Simulation summary

| compound | space group | system | theory | remark | result |
|---|---|---|---|---|---|
| gas-phase dissociative ionization e⁻ + Ru(C6H6)(cod) → Ru(C6H6) + cod⁺ + 2 e⁻ | - | cod: 1,5-cyclooctadiene | r²SCAN-D4//ωB97X-D3(BJ) | not checked against measurements; the double hybrid and the other functionals disagree | thermodynamic threshold energy at 0 K 12.08 eV |
| dissociation of adsorbed CH3CCCCH2 into adsorbed CH3CCCCH and H on Mo(110) | - | - | harmonic transition-state theory on RPBE//rev-vdW-DF2 | - | log10 of the forward rate coefficient in s⁻¹ at 200 °C 8.2; log10 of the forward rate coefficient in s⁻¹ at 300 °C 9.0; log10 of the forward rate coefficient in s⁻¹ at 400 °C 9.6; log10 of the reverse rate constant in s⁻¹ at 300 °C, per site at unit coverages 3.5 |
| Si(100)(2×1)-H (one H atop each dimer atom) with 5.1 Cl per nm² substituted for H | - | surface area of 1.18 nm² per cell | r²SCAN+rVV10 | - | pre-modification mean Bader charge of surface Si that becomes bonded to 1 added Cl 0.68 e; mean net atomic charge (Bader) after modification, surface Si with 1 added Cl neighbors 0.71 e; mean Si–Si back-bond length before modification, for back bonds that stay intact, surface Si bonded to 1 of the added Cl 2.373 Å; mean bond distance from surface Si carrying 1 added Cl to its back-bonded Si neighbours, intact bonds, after modification 2.376 Å |
| amorphous InGaZnO4 of low density (4.75 g/cm³) | - | In atom (bonded to 5 O; 3.56 Å from the defect) at interstitial H (charge -1; as H on metal; nearest metals Ga at 1.6 Å, Zn at 2.4 Å, Ga at 3.3 Å, Zn at 3.4 Å and Zn at 3.5 Å) | r²SCAN | such values missed their lab check, which had only other elements; a learned potential made the glass; usually not the lowest form at this charge | nuclear quadrupole interaction constant C_Q(¹¹⁵In) 339 MHz; EFG asymmetry parameter η 0.28 |
| interstitial O near the interface of amorphous Al2O3 on amorphous InGa3Zn2O8 | - | 2.9 Å into the amorphous Al2O3 from interface 2, bonded to 4 Al at charge +2, bonded to 3 Al at charge -2 | HSE | one site in one model; shallow levels aren't counted; the defect moves or rebonds away from this site | stable charge state at the a-InGa3Zn2O8 VBM 2 e; equilibrium charge state at EF = EC in a-InGa3Zn2O8 -2 e |
| an adlayer of HCOO on Rh(211) | - | 1.07 nm² cell | optB88-vdW//rev-vdW-DF2 | - | mean formation energy per adsorbate at 7.5 per nm², referenced to H2O(g), CH4(g) and H2(g) 1.10 eV; mean formation energy per adsorbate at 8.4 per nm², referenced to H2O(g), CH4(g) and H2(g) 1.24 eV; mean formation energy per adsorbate at 9.4 per nm², referenced to H2O(g), CH4(g) and H2(g) 1.49 eV; mean formation energy per adsorbate at 11.2 per nm², referenced to H2O(g), CH4(g) and H2(g) 1.84 eV |
| model 2 of the polar SiO2/4H-SiC interfaces | - | C atom (bonded to 4 Si at 1.88 to 1.98 Å; 2.0 Å from the defect's centre; 1.3 Å into the 4H-SiC from the interface at the Si face (0001) of 4H-SiC) at a Si dangling bond (backed by three C) (charge -1; 0.5 Å into the 4H-SiC from the interface at the Si face (0001) of 4H-SiC) in a stack | HSE06 ΔSCF | atoms' shifts narrowly missed their lab check; one small model of the interface | ΔEB(C 1s) relative to the same atom in the defect-free system -0.87 eV |
| TaN | No. 189 | Cl bound to the N vacancy, Cl neighboring 5 Ta and 4 N, vacancy creation included, reference states: Cl2(g) for added Cl, elemental nitrogen for removed N | RPBE on rescaled r²SCAN geometries | not checked against measurements | heat of solution without zero-point correction 6.42 eV; solution energy including r2SCAN zero-point energy 6.48 eV |
| SiMe3(NHSiMe3) adsorbed on a free monolayer of h-BN | - | adsorbed as the whole molecule, 0.74 per square nanometre | HSE06-D3//r²SCAN+rVV10 | not checked against measurements | ΔE_ads (negative means binding) -0.58 eV |
| the reaction Ta(CH2)(CH3)* → Ta(CH3)* + CH2* on Si-terminated TaSi2(10-12) | - | - | RPBE//rev-vdW-DF2 | this method puts whole depositions too far uphill; the surface itself rearranges | energy change of the surface reaction, each species adsorbed on its own 0.09 eV |
| fluorinated wz-ZnO(0001) (initially 5.6 μ-F/nm²) with 2.8 O/nm² replaced at 2 F per O | - | removal of one surface atom as ZnF2(g), surface area of 1.08 nm² per cell | HSE06//r²SCAN+rVV10 | not checked against measurements; a rebuilt layer, which a real surface needn't reach; an upper bound; the polar slab has an unscreened field | lowest removal energy found among the sites, with any ligands supplied by the surface 3.15 eV |
| α-GeSe | Pnma | Ga on Ge's site | DD-RSH-CAM | a charge may not be stable; this method missed its lab check on levels | zero-phonon line energy E_ZPL for capture of an electron by the defect with charge 0 0.84 eV; dFC (electron capture, initial charge state 0) 0.31 eV; average phonon energy ⟨ħω⟩ for electron trapping at a defect of charge 0 20 meV; lower bound to the Huang-Rhys S factor for electron capture at a centre in charge state 0 15.5; classical barrier for electron capture by multiphonon emission at a center of charge 0 0.23 eV; PL band maximum ħω_max for radiative capture of a CBM electron in charge state 0 0.53 eV |
| the reaction Al(Me-amd)(C2H5)* → Al(C2H5)* + Me-amd* on Al/Ni-terminated NiAl(110) | - | Me-amd: N,N'-dimethylacetamidinate | RPBE//rev-vdW-DF2 | this method puts whole depositions too far uphill | energy change of the surface reaction, each species adsorbed on its own 0.25 eV |
| a-SiO2 with a free-OH surface coverage of 1.4 groups/nm² | - | etch step (*O)3SiF + HF(g) + H2O(g) → (*O)2SiF2 + *OH + H2O(g) (HF breaking the Si-O back bond, with H2O as the proton's relay), 1.45 nm² slab cell, reaction at the Si with starting bonds of 1.58 Å to F and 1.62, 1.64 and 1.66 Å to O, of which the 1.66 Å one is cleaved | rev-vdW-DF2//r²SCAN+rVV10 | r2SCAN+rVV10 missed its lab check on barriers; a lower adsorbed state, with the proton already passed, may exist; one patch of a glass that a learned potential made; one site of one small amorphous model; the surface is metastable, as it has a lower form | ΔE‡ relative to the adsorbed reactants 0.39 eV |
| gaseous ZrHCl3⁻ | - | doublet, anion of: trichlorohydridozirconium | ωB97X-D3(BJ) | - | maximum Cl–Zr–H valence angle 123 ° |
| the gas-phase reaction Al(CH3CH(CH2)CH3)2(CH3) → AlH(CH3CH(CH2)CH3)(CH3) + CH3C(CH2)CH3 | - | - | r²SCAN-D4//PBE0-D3(BJ) | the same calculation in ωB97M-V missed its lab check | reaction enthalpy at 298 K 105.3 kJ mol⁻¹ |
| cubic BAs | No. 216 | Y_B, uncharged defect, yttrium relaxed away from the ideal site, effectively an interstitial with an adjacent vacancy | PBEsol (partly with r²SCAN force constants) + T-matrix and Boltzmann transport | the same calculation in r2SCAN missed its lab check; from a small supercell, whose images affect the defect strongly | phononic thermal conductivity at 300 K with 1 × 10¹⁷ defects per cubic centimeter 1220 W m-1 K-1; κ_lat(300 K) at a defect concentration of 1×10¹⁸ cm⁻³ 959 W m-1 K-1; κL at 300 K with 1 × 10¹⁹ defects/cm³ 360 W m-1 K-1; lattice thermal conductivity κL (300 K, 1e20 defects/cm³) 92.8 W m-1 K-1 |
| glassy In2O3 | - | O atom (bonded to 4 In; 2.93 Å from the defect) at an O vacancy holding one H (charge -1; as H on metal; the missing O was bonded to 3 In; nearest metals In at 1.8 Å, In at 1.9 Å, In at 2.2 Å, In at 3.5 Å and In at 3.5 Å) | r²SCAN | not checked against measurements; a learned potential made the glass; it may ionize in a larger cell; metals trap two of the electrons, and in HSE06 such forms are almost never as stable as charge +1; without the cell's charged background, about 0.2 eV higher per unit of positive charge; with the core hole its sign may differ | initial-state O 1s core-level binding energy shift relative to the O average in the defect-free film 0.23 eV; O 1s BE shift (initial state only, same atom, defective minus pristine) -0.12 eV |
| gas-phase reaction BH2(OMe) → BH2 + OMe | - | - | PBE0-D3(BJ) | - | interatomic distance from boron to the oxygen atom of the leaving ligand in the reactant 1.339 Å; Wiberg-Mayer bond order to the leaving group (total) 1.30; compliance-based force constant of the bond that breaks 708 N/m; q_Bader(LG), reactant (LG = leaving group) -0.77 e; De to unrelaxed fragments 601 kJ mol⁻¹ |
| hydroxylated m-HfO2(-111) with terminal and bridging OH coverages of 2.3 and 2.3 nm⁻² | - | surface O atom (bonded to 2 Hf, and to C of the adsorbate; 0.6 Å below the adsorbate-free surface's top heavy atom) beside intact adsorbed hexafluorobutadiene, θ = 0.76 nm⁻² | PBEsol ΔSCF on r²SCAN+rVV10 geometries | its lab check passed, but had no case like this; a bond of the surface opens | O 1s XPS binding energy referred to the vacuum level of the surface before adsorption and calibrated to a single measured peak 537.00 eV; O 1s core-level shift with respect to the substrate line 1.65 eV |
| clean Cu(111) | - | one impact of a neutral 25 eV Cl atom, normal incidence, impact parameters 0.71 and 1.90 Å to two top-layer Cu atoms, slab at 0 K, depth measured from the topmost host atom, positive inward | r²SCAN molecular dynamics | one trajectory, not a mean | r(projectile–nearest atom) at t = 0.7 fs 3.29 Å; r(projectile–nearest atom) at t = 5.9 fs 2.68 Å; r(projectile–nearest atom) at t = 11 fs 2.07 Å; r(projectile–nearest atom) at t = 16.3 fs 1.52 Å; r(projectile–nearest atom) at t = 19.1 fs 1.38 Å; r(projectile–nearest atom) at t = 25.6 fs 1.81 Å |
| zinc-blende SiGe | - | C_i, an ordered alloy, charge -1, spin 1/2, about Cs symmetry, nucleus: Ge with 1 C at 1.88 Å and 2 Si at 2.32 Å, with the most spin | PBEsol on HSE06 geometries | - | site spin magnetisation (Voronoi-cell integration) 0.308 electrons |
| amorphous Al2O3 with 7.2 OH groups/nm² | - | surface Al atom (bonded to 4 O, and to Cl of the adsorbate; 1.5 Å below the adsorbate-free surface's top heavy atom) beside reacted SiHCl3 (split into Cl2H2OSi (with OH from the slab, with no bond to the surface) and Cl (on Al)), θ = 0.90 nm⁻² | PBEsol ΔSCF on r²SCAN+rVV10 geometries | its lab check passed, but had no case like this; one small patch, and a learned potential made the glass; the surface is metastable, as it has a lower form; its calibration, in a metal, may not carry over; other products may be lower | Al 2p3/2 XPS binding energy referred to the vacuum level of the surface before adsorption and calibrated to a single measured peak 79.04 eV |
| H interstitial in amorphous In-Ga-Zn-O (In:Ga:Zn = 1:2:1) | - | model 3 (171 atoms/cell) | HSE06 (relaxed in HSE06) | a learned potential made the glass; the activation energy is too high, to judge by measurements | percolation barrier for migration, referenced to the deepest site, charge +1 1.38 eV |
| polar orthorhombic (Pca21) HfO2 with Y on 12.5% of the cation sites and Nb on 12.5% of the cation sites | - | stress-free, one quasi-random Hf24Y4Nb4O64 cell, single domain, axis 1 the long one and 3 along the polarization as counted from fluorite | GGA-PBEsol | not checked against measurements | piezoelectric strain coefficient d33 -2.4 pm/V; piezoelectric strain coefficient d31 -4.0 pm/V; piezoelectric strain coefficient d32 -2.0 pm/V; piezoelectric strain coefficient d15 -3.5 pm/V; piezoelectric strain coefficient d24 9.6 pm/V; film piezoelectric modulus d33,f under substrate clamping, along c -4.26 pm/V |
| gaseous La(OMe)3 | - | name: trimethoxolanthanum | binary-encounter-Bethe (BEB) theory on Hartree-Fock orbitals with an ωB97M-V threshold | not checked against measurements; Hartree-Fock's electronic state may differ from DFT's | total electron ionization cross section at 10 eV 0.0853 Å²; total electron ionization cross section at 12 eV 0.760 Å²; total electron ionization cross section at 15 eV 2.33 Å²; total electron ionization cross section at 20 eV 6.00 Å²; total electron ionization cross section at 30 eV 11.5 Å²; total electron ionization cross section at 50 eV 16.8 Å² |
| perovskite SrTiO3 with 1 La for Sr and 1 N for O in 8 formula units | - | lowest arrangement found, stress-free, space group P1, pseudocubic axes a ≤ b ≤ c | GGA-PBEsol | not checked against measurements | unit-cell edge length a 3.876 Å; cell length b 3.881 Å; cell length c 3.926 Å; cell volume per formula unit 59.06 Å³; mean interoctahedral B–X–B bond angle 168.7 °; maximum lattice angle deviation from 90° 0.1 ° |
| Si2N2O with an amorphous structure | - | one N2 molecule, at the bottleneck of one cell, ring of 5 Si, 4 N and 1 O atoms, centered 1.87 Å from the nearest atom of the unperturbed glass, shortest contact N–O 2.18 Å | r²SCAN+rVV10 | a learned potential made the glass; for the intact gas, which may also react with the glass | length of the activated jump 6.1 Å; maximum net displacement of a glass atom in the jump over the barrier 0.3 Å; migration energy Em for that individual jump from its shallower side, computed with coarser settings 3.37 eV; single-jump Ea from the more stable side (coarser settings) 4.62 eV |
| MoAl4 | No. 8 | - | rev-vdW-DF2 | - | highest phonon wavenumber, LO-TO splitting not included 421 cm⁻¹; phonon zero-point energy 0.045 eV/atom; vibrational entropy S_vib(298 K), per mol f.u. 122.7 J/(mol K) |
| gaseous P(NH2)2 | - | name: diamidophosphorus | ωB97X-D3(BJ) | - | phosphorus–nitrogen distance (centre to ligand) 1.704 Å; angle between two P–N bonds 96 ° |
| MoC | No. 187 | H bound to the Mo vacancy | RPBE on rescaled r²SCAN geometries | not checked against measurements | log10 of the vacancy concentration per host atom required to trap 50% of the H at 100 °C -13.9; log10 of the vacancy concentration per host atom required to trap 50% of the H at 400 °C -8.1; log10 of the vacancy concentration per host atom required to trap 50% of the H at 800 °C -5.5 |
| 5-atom Al cluster on bare Ti-terminated TiN(111) | - | lowest-energy isomer identified, without surface reaction | RPBE | the same calculation in r2SCAN+rVV10 missed its lab check; a larger cell may hold a lower, longer shape; the program warned about an electronic state; the slab's magnetism may be an artefact | average adatom–adatom binding energy per atom of the cluster, isolated-adatom reference (positive = attractive) 0.51 eV; detachment energy of one atom to an isolated adatom 0.94 eV |